Relaxed structures from a DFT study of Sr on Ga's site in GaAl3P4 (P-43m)

They can include metastable forms and reference structures, such as a clean host or a free molecule. Learned potentials proposed many of the starting structures, and made any amorphous part.

A periodic cell (Al18Ga5P24Sr, charge +1), relaxed in r2SCAN with forces of up to 0.19 eV/Å left:
48
Lattice="-5.4726 -5.4726 5.4726 -5.4726 5.4726 5.4726 -5.4726 0 -10.9453" pbc="T T T"
P -6.825 1.292 -6.863
Al -8.153 -2.585 -5.479
Ga -5.415 0.015 -5.463
Al -8.176 2.606 -5.477
P -6.815 -1.284 -4.074
P -9.639 1.372 -4.1
P -9.217 -3.644 -3.641
Al -5.49 -2.713 -2.724
Al -8.252 0.036 -2.726
Al -2.742 0.03 -2.731
Al -11.052 2.711 -2.715
Al -5.522 2.739 -2.745
Al -11.04 -2.619 -2.625
P -4.104 -1.374 -1.393
P -6.876 1.384 -1.376
P -9.62 4.076 -1.377
P -6.819 -4.065 -1.298
P -9.606 -1.29 -1.298
P -12.404 1.333 -1.319
Ga -5.503 -0.031 -0.063
Al -8.236 -2.704 0.029
Al -8.248 2.724 -0.005
Sr -15.746 -0.009 0.052
Ga -10.997 0.035 0.058
P -6.87 -1.326 1.349
P -4.109 1.306 1.274
P -6.892 4.103 1.346
P -9.591 -4.076 1.375
P -12.403 -1.358 1.357
P -9.618 1.387 1.385
Al -5.577 2.61 2.593
Al -5.549 -2.72 2.713
Al -8.254 -0.001 2.73
Al -2.764 -0.042 2.689
Al -13.626 -0.012 2.879
P -3.802 3.673 3.665
P -6.876 -4.069 4.047
P -9.626 -1.364 4.082
P -4.141 -1.367 4.087
P -6.886 1.356 4.092
Al -8.234 -2.758 5.396
Ga -5.476 0.022 5.422
Ga -10.948 -0.035 5.499
Al -8.247 2.728 5.476
P -6.826 -1.386 6.762
P -9.627 1.363 6.839
P -6.928 4.011 6.886
Al -8.174 0.007 8.09

A periodic cell (Al18Ga5P24Sr, charge +1, atomic moments summing to 1.1 μB), relaxed in r2SCAN:
48
Lattice="-5.4726 -5.4726 5.4726 -5.4726 5.4726 5.4726 -5.4726 0 -10.9453" pbc="T T T"
P -9.582 -1.397 -6.826
P -6.824 1.293 -6.848
Al -8.116 -2.653 -5.453
Ga -5.439 -0.022 -5.496
Al -8.156 2.633 -5.438
P -6.792 -1.317 -4.068
P -9.596 1.347 -4.091
P -4.148 1.387 -4.137
P -12.351 4.03 -4.06
P -9.26 -3.798 -3.741
Al -2.836 -0.057 -2.806
Al -13.597 -0.032 -2.797
Al -5.481 -2.75 -2.715
Al -8.226 0.005 -2.724
Al -10.981 2.712 -2.726
Al -5.497 2.732 -2.73
Al -10.985 -2.68 -2.636
P -4.104 -1.409 -1.358
P -6.855 1.37 -1.371
P -9.576 4.055 -1.357
P -6.832 -4.086 -1.305
P -9.594 -1.316 -1.314
P -12.336 1.339 -1.334
Ga -5.479 -0.012 -0.066
Al -8.232 -2.719 0.01
Al -8.217 2.707 0.018
Ga -10.966 0.014 0.054
P -6.875 -1.308 1.33
P -4.116 1.293 1.332
P -12.336 -1.382 1.376
P -9.593 1.37 1.394
P -6.852 4.082 1.381
Al -5.474 -2.641 2.646
Al -2.737 -0.064 2.719
Al -5.514 2.63 2.682
Al -13.621 -0.055 2.839
Al -8.235 0.006 2.759
P -7.215 -3.775 3.765
P -3.814 3.755 3.81
P -9.651 -1.325 4.109
P -6.863 1.348 4.125
Sr -5.234 -5.212 5.223
Ga -5.45 0.002 5.446
Al -8.324 -2.672 5.508
Ga -10.976 0.009 5.52
Al -8.214 2.714 5.521
P -6.79 -1.401 6.785
P -9.594 1.333 6.886

A periodic cell (Al18Ga5P24Sr, charge +3, atomic moments summing to 1 μB), relaxed in r2SCAN with forces of up to 0.15 eV/Å left:
48
Lattice="-5.4726 -5.4726 5.4726 -5.4726 5.4726 5.4726 -5.4726 0 -10.9453" pbc="T T T"
P -6.79 1.334 -6.881
Al -8.116 -2.613 -5.503
Ga -5.413 0.018 -5.481
Al -8.124 2.648 -5.468
Sr -10.72 5.331 -5.271
P -6.796 -1.287 -4.097
P -9.595 1.39 -4.132
P -9.214 -3.711 -3.737
Al -5.479 -2.719 -2.752
Al -8.213 0.044 -2.753
Al -2.782 -0.02 -2.796
Al -10.976 -2.605 -2.659
Al -10.927 2.643 -2.656
Al -5.48 2.731 -2.746
P -4.119 -1.368 -1.397
P -6.849 1.383 -1.376
P -9.586 4.108 -1.389
P -6.804 -4.049 -1.32
P -9.563 -1.28 -1.333
P -12.353 1.324 -1.328
Ga -5.489 -0.019 -0.064
Al -8.203 -2.686 0.004
Al -8.231 2.715 -0.021
Ga -10.948 0.013 0.058
P -9.584 -4.055 1.328
P -4.114 1.327 1.306
P -6.881 4.09 1.336
P -12.341 -1.359 1.363
P -6.851 -1.324 1.362
P -9.597 1.389 1.369
P -1.725 -1.705 1.668
Al -5.559 2.639 2.612
Al -5.455 -2.689 2.69
Al -8.226 0.016 2.729
Al -13.589 -0.015 2.838
Al -2.831 0.04 2.787
P -3.816 3.757 3.734
P -7.016 -3.94 3.916
P -4.137 -1.363 4.136
P -9.611 -1.338 4.072
P -6.86 1.372 4.093
Ga -5.484 0.037 5.448
Al -8.325 2.651 5.399
Al -8.263 -2.695 5.457
Ga -10.977 -0.049 5.473
P -6.808 -1.367 6.78
P -9.629 1.321 6.835
Al -8.143 0.022 8.103

A periodic cell (Al18Ga5P24Sr, atomic moments summing to 0.5 μB), relaxed in r2SCAN with forces of up to 0.13 eV/Å left:
48
Lattice="-5.4726 -5.4726 5.4726 -5.4726 5.4726 5.4726 -5.4726 0 -10.9453" pbc="T T T"
P -6.817 1.298 -6.866
Al -8.146 -2.602 -5.467
Ga -5.42 0.015 -5.484
Al -8.171 2.625 -5.489
P -6.796 -1.285 -4.086
P -9.619 1.373 -4.104
P -9.228 -3.678 -3.679
Al -2.762 0.024 -2.753
Al -5.49 -2.723 -2.726
Al -8.249 0.02 -2.732
Al -11.032 2.698 -2.709
Al -5.516 2.741 -2.742
Al -11.015 -2.628 -2.64
P -4.105 -1.383 -1.395
P -6.871 1.373 -1.382
P -9.601 4.074 -1.381
P -6.811 -4.08 -1.294
P -9.615 -1.291 -1.297
P -12.387 1.333 -1.316
Ga -5.489 -0.028 -0.067
Al -8.234 -2.706 0.015
Sr -15.923 0.027 0.029
Al -8.236 2.723 -0.004
Ga -10.986 0.031 0.061
P -6.866 -1.323 1.337
P -4.122 1.305 1.281
P -9.599 -4.074 1.359
P -12.387 -1.364 1.365
P -9.608 1.384 1.388
P -6.881 4.096 1.356
Al -5.541 2.623 2.62
Al -5.537 -2.708 2.703
Al -8.242 -0.002 2.737
Al -2.767 -0.038 2.698
Al -13.625 0.003 2.858
P -3.816 3.713 3.717
P -6.946 -4.012 3.996
P -9.631 -1.353 4.092
P -4.127 -1.371 4.089
P -6.873 1.355 4.096
Al -8.25 -2.736 5.42
Ga -5.464 0.006 5.43
Ga -10.948 -0.016 5.512
Al -8.25 2.711 5.479
P -6.815 -1.376 6.764
P -9.611 1.354 6.86
P -6.952 3.977 6.915
Al -8.161 -0.018 8.112

A periodic cell (Al18Ga5P24Sr, charge +2, atomic moments summing to 0.5 μB), relaxed in r2SCAN:
48
Lattice="-5.4726 -5.4726 5.4726 -5.4726 5.4726 5.4726 -5.4726 0 -10.9453" pbc="T T T"
P -6.787 1.311 -6.897
Al -8.139 -2.589 -5.512
Ga -5.41 0.024 -5.471
Al -8.123 2.628 -5.49
Sr -10.549 5.224 -5.185
P -6.804 -1.283 -4.101
P -9.607 1.394 -4.128
P -9.21 -3.685 -3.724
Al -5.479 -2.702 -2.749
Al -10.997 -2.603 -2.666
Al -8.223 0.043 -2.744
Al -2.737 0.049 -2.748
Al -10.959 2.653 -2.657
Al -5.492 2.74 -2.749
P -4.119 -1.336 -1.41
P -6.859 1.39 -1.386
P -9.596 4.111 -1.4
P -6.796 -4.049 -1.317
P -9.582 -1.288 -1.332
P -12.373 1.327 -1.316
Ga -5.511 -0.019 -0.05
Al -8.217 -2.694 0.006
Al -8.227 2.736 -0.025
Ga -10.95 0.023 0.058
P -12.362 -1.356 1.35
P -4.115 1.346 1.275
P -6.889 4.127 1.332
P -9.576 -4.061 1.35
P -6.862 -1.331 1.357
P -9.597 1.409 1.368
P -1.727 -1.685 1.639
Al -5.572 2.654 2.587
Al -5.553 -2.73 2.729
Al -8.242 0.014 2.711
Al -2.849 0.048 2.76
Al -13.58 0 2.852
P -3.792 3.726 3.687
P -6.853 -4.107 4.087
P -9.603 -1.351 4.069
P -4.17 -1.368 4.109
P -6.869 1.377 4.079
Al -8.221 -2.742 5.386
Ga -5.494 0.044 5.443
Al -8.337 2.673 5.384
Ga -10.947 -0.033 5.468
P -6.833 -1.375 6.765
P -9.644 1.36 6.85
Al -8.161 0.043 8.093

A periodic cell (Al18Ga5P24Sr, charge +2, atomic moments summing to 1.6 μB), relaxed in r2SCAN:
48
Lattice="-5.4726 -5.4726 5.4726 -5.4726 5.4726 5.4726 -5.4726 0 -10.9453" pbc="T T T"
P -6.779 1.317 -6.897
Al -8.135 -2.615 -5.509
Ga -5.417 0.017 -5.48
Al -8.107 2.645 -5.485
Sr -10.742 5.188 -5.25
P -6.8 -1.292 -4.102
P -9.593 1.403 -4.13
P -9.256 -3.756 -3.798
Al -5.471 -2.707 -2.751
Al -8.207 0.046 -2.751
Al -2.751 0.045 -2.764
Al -10.973 -2.617 -2.682
Al -10.941 2.644 -2.64
P -4.11 -1.335 -1.402
P -6.846 1.394 -1.384
P -9.583 4.111 -1.394
P -6.804 -4.045 -1.329
P -9.56 -1.295 -1.349
P -12.347 1.317 -1.309
Ga -5.504 -0.01 -0.054
Al -8.208 -2.693 0.004
Al -8.219 2.736 -0.022
Ga -10.932 -0.002 0.054
P -9.583 -4.061 1.337
P -4.106 1.353 1.29
P -6.884 4.126 1.341
P -12.333 -1.366 1.361
P -6.853 -1.319 1.355
P -9.588 1.402 1.363
P -1.768 -1.731 1.704
Al -5.557 2.667 2.603
Al -10.948 -2.731 2.73
Al -5.53 -2.707 2.722
Al -8.23 0.022 2.72
Al -13.589 -0.002 2.824
Al -2.85 0.053 2.784
P -3.781 3.749 3.708
P -6.907 -4.041 4.038
P -4.163 -1.363 4.123
P -9.603 -1.334 4.078
P -6.858 1.389 4.091
Al -8.231 -2.71 5.409
Al -8.341 2.665 5.398
Ga -10.967 -0.023 5.461
Ga -5.486 0.047 5.458
P -6.824 -1.364 6.776
P -9.65 1.353 6.854
Al -8.151 0.049 8.104

A periodic cell (Al18Ga5P24Sr, charge +1, atomic moments summing to 1.1 μB), relaxed in r2SCAN with forces of up to 0.10 eV/Å left:
48
Lattice="-5.4726 -5.4726 5.4726 -5.4726 5.4726 5.4726 -5.4726 0 -10.9453" pbc="T T T"
P -6.846 1.316 -6.852
Al -8.107 -2.639 -5.48
Ga -5.452 0.002 -5.512
Al -8.199 2.675 -5.474
P -6.794 -1.305 -4.079
P -9.6 1.362 -4.103
P -9.212 -3.742 -3.696
Al -2.845 -0.064 -2.83
Al -5.478 -2.734 -2.726
Al -8.231 0.021 -2.74
Al -10.988 2.717 -2.736
Al -5.51 2.746 -2.745
Al -11.002 -2.655 -2.627
P -4.107 -1.394 -1.363
P -12.343 1.341 -1.351
P -6.863 1.384 -1.384
P -9.59 4.068 -1.365
P -6.831 -4.072 -1.315
P -9.594 -1.299 -1.321
Ga -5.478 0.015 -0.075
Al -8.234 -2.705 -0.001
Ga -10.98 0.024 0.047
Al -8.224 2.72 0.006
P -9.624 -4.071 1.326
P -6.876 -1.291 1.314
P -4.123 1.312 1.333
P -12.348 -1.377 1.361
P -9.601 1.38 1.38
P -6.854 4.084 1.369
Al -5.472 -2.633 2.62
Al -2.756 -0.053 2.723
Al -8.237 0.022 2.746
Al -5.493 2.669 2.698
Al -13.614 -0.061 2.841
P -7.262 -3.735 3.709
P -3.931 3.879 3.905
P -4.132 -1.391 4.12
P -9.659 -1.312 4.089
P -6.86 1.356 4.108
Sr -5.337 -5.079 5.32
Al -8.346 -2.652 5.5
Ga -10.978 0.015 5.515
Ga -5.468 0.012 5.452
Al -8.214 2.716 5.501
P -6.809 -1.392 6.784
P -9.593 1.343 6.868
P -6.908 4.03 6.895
Al -8.168 -0.047 8.168

A periodic cell (Al18Ga5P24Sr, atomic moments summing to 0.5 μB), relaxed in r2SCAN with forces of up to 0.12 eV/Å left:
48
Lattice="-5.4726 -5.4726 5.4726 -5.4726 5.4726 5.4726 -5.4726 0 -10.9453" pbc="T T T"
Sr -5.689 -0.031 -10.564
P -6.819 1.319 -6.913
Al -8.143 -2.688 -5.488
Ga -5.446 0.006 -5.525
Al -8.197 2.688 -5.542
P -6.783 -1.325 -4.135
P -9.578 1.343 -4.137
P -9.305 -3.84 -3.877
Al -8.206 -0.015 -2.766
Al -2.774 0 -2.812
Al -5.476 2.718 -2.774
Al -10.925 -2.667 -2.703
Al -10.92 2.592 -2.654
P -4.102 -1.379 -1.399
P -6.845 1.363 -1.414
P -9.574 4.089 -1.415
P -9.581 -1.317 -1.34
P -12.337 1.281 -1.32
Ga -5.487 -0.008 -0.061
Al -8.209 -2.729 -0.029
Al -8.219 2.708 -0.037
Ga -10.949 -0.028 0.065
P -9.59 -4.1 1.3
P -6.842 -1.34 1.307
P -4.099 1.332 1.294
P -6.872 4.057 1.347
P -12.342 -1.412 1.353
P -9.58 1.37 1.364
Al -5.513 -2.723 2.673
Al -8.216 -0.016 2.708
Al -10.95 2.728 2.717
Al -5.462 2.69 2.686
Al -13.614 0.004 2.763
Al -2.872 -0.009 2.803
P -7.013 -3.962 3.899
P -4.056 3.965 4.012
P -4.176 -1.409 4.143
P -9.626 -1.348 4.068
P -6.848 1.34 4.081
P -12.282 1.369 4.131
Al -8.253 -2.704 5.396
Al -8.339 2.589 5.412
Ga -10.987 -0.047 5.476
Ga -5.519 -0.016 5.489
P -6.859 -1.397 6.82
P -9.646 1.273 6.861
P -7.289 3.615 7.241
Al -8.231 -0.072 8.213

A periodic cell (Al36Ga11P48Sr, charge -1), relaxed in r2SCAN:
96
Lattice="5.4726 10.9453 5.4726 5.4726 5.4726 -10.9453 -5.4726 10.9453 -5.4726" pbc="T T T"
P 1.626 18.047 -14.79
P 4.093 12.308 -12.322
P 1.368 15.041 -12.319
P 4.137 17.784 -12.277
Al 2.731 13.67 -10.947
Ga -0.006 16.403 -10.948
Al 2.736 19.153 -10.94
P 4.104 9.567 -9.581
P 1.373 12.3 -9.579
P -1.37 15.029 -9.573
P 4.109 15.027 -9.584
P 1.371 17.773 -9.581
P 4.102 20.522 -9.573
Al 2.735 10.928 -8.212
Al 0 13.653 -8.212
Al 5.472 13.661 -8.204
Al 2.745 16.397 -8.225
Al -0.004 19.134 -8.213
Al 5.473 19.145 -8.217
Al 2.726 21.873 -8.195
Al 5.444 24.567 -8.155
Al 5.494 8.265 -8.15
P 4.105 6.829 -6.857
P 1.382 15.019 -6.87
P 4.106 17.77 -6.858
P 6.806 20.555 -6.856
P 1.372 9.557 -6.842
P 6.833 9.625 -6.781
P -1.382 12.304 -6.84
P 4.095 12.298 -6.841
P 6.841 15.031 -6.845
P 1.359 20.498 -6.839
P 4.086 23.216 -6.795
Al 2.733 8.179 -5.475
Ga -0.002 10.933 -5.477
Sr -5.451 10.952 -5.45
Al 2.732 13.661 -5.475
Ga 0.044 16.407 -5.509
Ga 5.478 16.406 -5.475
Al 2.758 19.147 -5.482
Al 8.161 19.196 -5.499
Ga 5.474 21.881 -5.476
Al 2.723 24.603 -5.46
Ga 5.435 10.936 -5.428
Al 8.146 13.612 -5.448
Al -2.678 13.736 -5.45
P 1.397 17.745 -4.159
P 1.366 6.829 -4.1
P 4.075 9.546 -4.092
P -1.374 9.569 -4.106
P 1.366 12.3 -4.099
P 6.786 12.27 -4.073
P 4.107 15.027 -4.114
P -1.309 15.097 -4.111
P 6.86 17.769 -4.11
P 4.156 20.503 -4.138
P 9.341 14.8 -3.879
Al 0.023 19.086 -2.798
Al 2.786 21.845 -2.784
Al 2.732 5.455 -2.737
Al -0.005 8.196 -2.741
Al 2.722 10.924 -2.726
Al -2.686 10.958 -2.687
Al 0.003 13.678 -2.736
Al 5.462 13.674 -2.714
Al -2.729 16.408 -2.729
Al 2.747 16.4 -2.749
Al 8.158 16.372 -2.686
Al 5.485 19.131 -2.748
P 1.593 20.273 -1.602
P 1.366 4.093 -1.368
P 4.105 6.823 -1.377
P 1.359 9.554 -1.365
P 4.088 12.297 -1.364
P 1.37 15.05 -1.373
P 4.146 17.744 -1.389
P -1.37 17.789 -1.37
P 6.805 15.03 -1.315
Ga -0.003 5.468 -0.003
Al 2.741 8.189 -0.003
Ga 0.001 10.935 0.002
Ga 5.47 10.931 0.006
Al 2.728 13.676 -0.001
Ga 0 16.418 0.001
Ga 5.467 16.412 0.001
Al 2.79 19.093 -0.027
P 1.338 12.303 1.335
P 4.089 15.084 1.333
P 1.373 6.829 1.371
P 4.099 9.559 1.368
P 6.834 12.296 1.388
P 1.367 17.796 1.368
Al 2.69 10.948 2.691
Al 5.446 13.724 2.689
Al 2.726 16.411 2.727
P 3.867 12.537 3.866

A periodic cell (Al36Ga11P48Sr, charge +1, atomic moments summing to 1.1 μB), relaxed in r2SCAN:
96
Lattice="5.4726 10.9453 5.4726 5.4726 5.4726 -10.9453 -5.4726 10.9453 -5.4726" pbc="T T T"
P 1.681 18.101 -14.713
Al 2.802 16.378 -13.599
P 1.362 15.032 -12.309
P 4.1 23.261 -12.31
Ga 0.011 10.973 -10.973
Al 2.646 8.286 -10.9
Al 2.739 13.672 -10.945
Ga 0.002 16.409 -10.943
Al 2.738 19.152 -10.935
P 4.112 9.577 -9.579
P 1.377 12.304 -9.581
P -1.365 15.029 -9.579
P 4.112 15.033 -9.583
P 1.37 17.779 -9.582
P 4.105 20.53 -9.582
P 6.835 23.263 -9.578
Al 8.115 16.364 -8.296
Al 0.023 8.199 -8.221
Al 2.735 10.938 -8.205
Al 8.211 10.95 -8.202
Al 0 13.659 -8.219
Al 5.472 13.664 -8.21
Al 2.741 16.402 -8.23
Al -0.001 19.144 -8.219
Al 5.46 19.15 -8.227
Al 2.729 21.883 -8.21
Al 5.443 24.626 -8.214
Al 5.439 8.273 -8.116
P 9.202 18.138 -7.2
P 1.383 15.02 -6.873
P 4.107 17.773 -6.866
P 6.82 20.554 -6.88
P 4.093 6.822 -6.843
P 1.372 9.565 -6.841
P 6.848 9.619 -6.794
P -1.386 12.3 -6.839
P 4.101 12.306 -6.846
P 6.838 15.031 -6.839
P 1.364 20.511 -6.848
P 4.097 23.249 -6.844
Ga 0.046 5.469 -5.502
Al 2.738 8.193 -5.47
Ga 0.006 10.936 -5.475
Al 2.736 13.667 -5.48
Al -2.643 13.765 -5.467
Ga 0.04 16.412 -5.528
Ga 5.469 16.413 -5.484
Al 2.752 19.149 -5.502
Al 2.741 24.609 -5.473
Ga 5.45 10.96 -5.439
Al 8.206 13.674 -5.441
P 1.4 17.747 -4.164
P 4.168 20.501 -4.168
P 1.375 6.829 -4.099
P -1.367 9.57 -4.11
P 4.095 9.562 -4.103
P 1.37 12.304 -4.106
P 6.83 12.304 -4.096
P 4.111 15.033 -4.121
P 9.539 15.001 -4.072
P -1.304 15.107 -4.095
P 6.853 17.757 -4.102
Al 0.019 2.829 -2.841
Al -2.731 5.488 -2.752
Al 2.753 16.402 -2.757
Al -0.012 19.061 -2.809
Al 2.821 21.859 -2.818
Al 2.747 5.456 -2.746
Al 0.005 8.196 -2.742
Al 2.733 10.929 -2.74
Al 0.019 13.678 -2.739
Al 5.47 13.675 -2.737
Al 8.216 16.364 -2.735
P 1.647 20.21 -1.654
P 1.367 4.093 -1.362
P -1.369 6.84 -1.377
P 4.104 6.83 -1.382
P 1.371 9.558 -1.376
P 4.101 12.303 -1.379
P 6.843 15.021 -1.363
P 1.375 15.057 -1.381
P 4.158 17.743 -1.395
P -1.329 12.324 -1.337
Sr 0.209 0.274 -0.253
Ga 0.001 5.482 -0.003
Al 2.74 8.191 -0.011
Ga 0.003 10.914 -0.009
Ga 5.471 10.936 -0.014
Al 2.737 13.678 -0.031
Ga 0.005 16.416 -0.008
Al 2.807 19.069 0.009
P 1.336 12.326 1.316
P 4.088 15.096 1.309
P 1.376 6.835 1.365
P 4.111 9.563 1.36
P 6.841 12.291 1.379

A periodic cell (Al36Ga11P48Sr, atomic moments summing to 0.5 μB), relaxed in r2SCAN:
96
Lattice="5.4726 10.9453 5.4726 5.4726 5.4726 -10.9453 -5.4726 10.9453 -5.4726" pbc="T T T"
P 1.711 18.186 -14.643
Al 2.81 16.425 -13.565
P 4.091 12.319 -12.316
P 1.354 15.042 -12.315
P 4.094 23.26 -12.307
P 4.167 17.802 -12.245
Ga 0.041 10.943 -10.976
Al 2.731 13.681 -10.94
Ga -0.004 16.418 -10.94
Ga 5.507 16.405 -10.907
Al 2.74 19.166 -10.924
P 4.095 9.586 -9.581
P 1.367 12.313 -9.573
P 6.838 12.309 -9.57
P -1.374 15.046 -9.569
P 4.112 15.035 -9.576
P 1.372 17.784 -9.576
P 4.109 20.529 -9.563
P 6.831 23.264 -9.572
Al 0.021 8.198 -8.216
Al 2.734 10.945 -8.205
Al 8.202 10.947 -8.194
Al -0.021 13.657 -8.213
Al 5.479 13.678 -8.194
Al 2.742 16.402 -8.223
Al 8.207 16.425 -8.2
Al -0.001 19.148 -8.211
Al 5.483 19.148 -8.212
Al 2.733 21.886 -8.195
Al 5.421 24.601 -8.186
Al 5.425 8.312 -8.103
P 1.373 15.016 -6.877
P 4.109 17.773 -6.861
P 6.851 20.525 -6.858
P 4.088 6.835 -6.838
P 1.366 9.574 -6.838
P 6.832 9.639 -6.763
P -1.411 12.297 -6.824
P 4.103 12.31 -6.839
P 6.842 15.046 -6.832
P 1.367 20.509 -6.84
P 4.1 23.231 -6.808
Ga 0.026 5.446 -5.46
Al 2.728 8.201 -5.464
Ga 0.002 10.944 -5.47
Al 2.733 13.669 -5.48
Al -2.666 13.79 -5.459
Ga 0.038 16.413 -5.53
Ga 5.473 16.415 -5.468
Al 2.759 19.148 -5.495
Al 8.207 19.153 -5.494
Al 2.737 24.612 -5.462
Sr -4.973 10.925 -5.45
Ga 5.446 10.974 -5.412
Al 8.183 13.666 -5.442
P 1.401 17.74 -4.168
P 4.179 20.504 -4.166
P 1.358 6.848 -4.092
P -1.403 9.591 -4.115
P 4.086 9.564 -4.091
P 1.365 12.315 -4.096
P 6.822 12.309 -4.07
P 4.106 15.027 -4.114
P -1.299 15.115 -4.093
P 6.855 17.78 -4.105
P 9.476 14.947 -4.01
Al 2.753 16.399 -2.751
Al -0.042 19.049 -2.841
Al 2.812 21.874 -2.847
Al 2.728 5.471 -2.735
Al -0.021 8.211 -2.737
Al 2.725 10.932 -2.729
Al 0.017 13.69 -2.723
Al 5.465 13.681 -2.714
Al 8.192 16.382 -2.724
P 1.704 20.126 -1.76
P 1.358 4.101 -1.372
P 4.101 6.839 -1.379
P 1.356 9.565 -1.369
P 4.09 12.305 -1.366
P 1.386 15.057 -1.365
P 4.171 17.726 -1.389
P 6.836 15.031 -1.342
Ga -0.002 5.478 0
Al 2.728 8.195 -0.005
Ga 5.47 10.934 -0.004
Al 2.739 13.677 0.007
Ga 0 16.413 -0.003
Al 2.813 19.043 -0.007
P 4.091 9.57 1.357
P 1.379 12.308 1.373
P 6.828 12.309 1.375
P 4.102 15.069 1.35
Al 5.429 13.692 2.724
Al 2.738 16.414 2.728
P 4.026 12.391 4.022

A periodic cell (Al36Ga11P48Sr, charge +2, atomic moments summing to 0.5 μB), relaxed in r2SCAN:
96
Lattice="5.4726 10.9453 5.4726 5.4726 5.4726 -10.9453 -5.4726 10.9453 -5.4726" pbc="T T T"
P 1.709 18.17 -14.686
Al 2.84 16.42 -13.566
P 4.091 12.32 -12.32
P 1.351 15.059 -12.328
P 4.099 23.262 -12.316
Ga 0.05 10.923 -10.955
Al 2.734 13.685 -10.952
Ga 5.47 10.957 -10.946
Ga -0.01 16.426 -10.941
Al 2.735 19.163 -10.924
P 4.086 9.59 -9.595
P 1.364 12.321 -9.586
P 4.098 15.049 -9.589
P -1.381 15.057 -9.584
P 1.365 17.786 -9.582
P 4.112 20.525 -9.571
Al -2.672 10.992 -8.316
Al 0.019 8.208 -8.219
Al 2.726 10.951 -8.22
Al 8.194 10.96 -8.219
Al -0.011 13.685 -8.229
Al 5.455 13.679 -8.219
Al 2.734 16.413 -8.224
Al 5.484 19.148 -8.214
Al 2.725 21.864 -8.208
Al 2.641 5.518 -8.15
Al 5.409 8.314 -8.132
Al 5.458 24.535 -8.117
P 4.09 12.312 -6.851
P 1.373 15.035 -6.87
P 6.824 15.051 -6.862
P 4.105 17.78 -6.864
P 6.862 20.507 -6.854
P 4.088 6.846 -6.841
P 1.36 9.585 -6.848
P 6.849 9.622 -6.796
P -1.382 12.318 -6.845
P 1.351 20.509 -6.847
P 4.075 23.191 -6.782
Al 2.73 2.731 -5.46
Al 2.71 8.21 -5.473
Ga 5.418 10.95 -5.454
Ga 0.001 10.954 -5.48
Al 8.109 13.621 -5.512
Al 2.724 13.673 -5.485
Al -2.67 13.79 -5.51
Ga 0.014 16.419 -5.528
Ga 5.463 16.416 -5.483
Al 8.241 19.131 -5.511
Al 2.741 19.152 -5.507
Ga 0.002 5.441 -5.427
Sr -5.084 10.624 -5.187
P 1.402 17.745 -4.159
P 1.35 6.847 -4.1
P -1.393 9.59 -4.124
P 4.077 9.562 -4.101
P 1.362 12.313 -4.107
P 6.796 12.274 -4.08
P 4.102 15.034 -4.126
P -1.318 15.103 -4.091
P 6.837 17.795 -4.131
P 4.142 20.495 -4.148
P 9.235 14.748 -3.798
Al -0.053 19.076 -2.851
Al 2.741 16.389 -2.751
Al -2.734 5.477 -2.737
Al 2.722 5.477 -2.742
Al -0.016 8.211 -2.735
Al 5.461 8.201 -2.749
Al 2.723 10.94 -2.74
Al 0.021 13.692 -2.735
Al 5.444 13.676 -2.736
P 1.725 20.154 -1.773
P 1.35 4.113 -1.38
P 4.094 6.841 -1.383
P 1.354 9.576 -1.377
P 4.085 12.307 -1.371
P 1.378 15.055 -1.361
P 4.178 17.709 -1.406
P -1.304 12.347 -1.305
P 6.804 15.019 -1.34
Al 2.724 8.206 -0.018
Ga 0.039 10.935 0.038
Ga 5.465 10.941 -0.012
Al 2.735 13.675 0.007
Ga -0.007 16.41 -0.007
Al 2.843 19.04 -0.014
P 4.082 9.581 1.348
P 1.361 6.851 1.362
P 1.388 12.305 1.384
P 6.814 12.322 1.362
P 4.094 15.034 1.386
P 1.356 17.802 1.355
Al 2.762 10.968 2.764
Al 5.434 13.659 2.768
P 4.126 12.283 4.124
